Computed values

Within r2SCAN, N3 Sr1 W1 in C2/m is found to have a ratio of bulk to shear moduli (K/G) of 2.02, a longitudinal wave speed cL of 5.00 km/s, a transverse speed of sound of 2.73 km/s, an average speed of sound of 3.04 km/s, a Debye temperature of 366 K and a lower limit of lattice thermal conductivity of 0.95 W m⁻¹ K⁻¹.
C4H12Cl2FeO4 in P21/c was studied in r2SCAN+rVV10, where its TN equals 4.9 K, its magnetic ordering temperature in the mean-field approximation equals 8.1 K, its Curie–Weiss temperature equals -8.4 K, its magnon band width equals 1.1 meV, its maximum spin wave speed c_max equals 0.71 km/s and its lowest magnon propagation speed equals 0.23 km/s.